First-principles data

[r2SCAN+rVV10] NaGaBr3 (P21/m): ⟨V_Bader⟩(Na) = 9.5 Å³, ⟨V_Bader⟩(Ga) = 16.1 Å³, ⟨V_Bader⟩(Br) = 40.4 Å³